Simulation summary

We ran DFT-r2SCAN on TiAg6Al2 (space group I4/mmm, No. 139) and found that its total magnetic moment per atom is 0.0 μB per atom.
When Zr5Pd5Cu2Au8 (space group P2/c, No. 13) is calculated with DFT-r2SCAN, the bulk modulus is 166 GPa.
When SrGeTe2 (space group R-3m) is calculated with DD-r²SCANH with spin-orbit coupling, the calculated band gap is 2.0 eV.
We ran DFT-r2SCAN on La4IrCu2Si3HCl (space group R3m, No. 160) and found that its V/N is 21 Å³/atom.